Crystal & Space group & Functional & G-modulus [GPa] & Tensile modulus [GPa] & Poisson coefficient & Density [g/cc] & Incompressibility K [GPa] & Universal anisotropy index (5G_V/GR + KV/KR − 6) \\
\hline
cubic Ag1 Mg2 Pd1 & Fm-3m & DFT-r2SCAN & 33.3 & 88.5 & 0.33 & 6.50 & 86.7 & 2.2 \\
tetragonal Ba1 O4 Ru1 Sr1 & I4mm & DFT-r2SCAN & 67.3 & 173 & 0.28 & 6.37 & 131 & 0.32 \\
trigonal Ba1 La1 Pd2 Sb2 & P-3m1 & r2SCAN+rVV10 & 29.0 & 76.6 & 0.32 & 7.38 & 67.6 & 0.40 \\
cubic In1 Ir1 Pd1 Y1 & F-43m & DFT-r2SCAN & 25.6 & 72.3 & 0.41 & 11.1 & 137 & 7.0 \\
orthorhombic In6 Pt1 Rh5 & Cmmm & DFT-r2SCAN & 63.2 & 169 & 0.33 & 11.6 & 170 & 0.79 \\
MgTa2B6 & P6/mmm & DFT-r2SCAN & 242 & 557 & 0.15 & 9.17 & 263 & 0.10 \\
MnAlCrO4 spinel & Imma & r2SCAN+U & 80.1 & 211 & 0.32 & 4.56 & 192 & 0.66 \\
rhombohedral Pt1 Si64 & R-3m & DFT-r2SCAN & 66.6 & 163 & 0.22 & 2.54 & 97.0 & 0.21 \\
orthorhombic Au1 La1 O3 & Pbcm & DFT-r2SCAN & 50.9 & 133 & 0.31 & 8.43 & 111 & 0.44 \\
TiTaMnFe & F-43m & DFT-r2SCAN & 120 & 308 & 0.28 & 10.5 & 230 & 0.48 \\
monoclinic nickel formate dihydrate & P21/c & r2SCAN+U+rVV10 & 15.6 & 41.0 & 0.31 & 2.29 & 35.4 & 0.72 \\
triclinic C13H16Ru & P-1 & r2SCAN+rVV10 & 6.7 & 17.2 & 0.28 & 1.84 & 13.0 & 1.3 \\
tetragonal In3 Sr4 Zn1 & P4/mmm & DFT-r2SCAN & 19.3 & 47.7 & 0.23 & 4.85 & 29.9 & 1.4 \\
NaFeP2O7-II & - & r2SCAN+U & 48.2 & 120 & 0.25 & 3.25 & 78.0 & 0.49 \\
tetragonal In3 Sc2 & P4/m & DFT-r2SCAN & 41.7 & 104 & 0.25 & 6.39 & 68.7 & 0.24 \\
orthorhombic Ba6 S4 Te1 & Cmcm & r2SCAN+rVV10 & 17.9 & 46.1 & 0.29 & 4.54 & 36.5 & 0.62 \\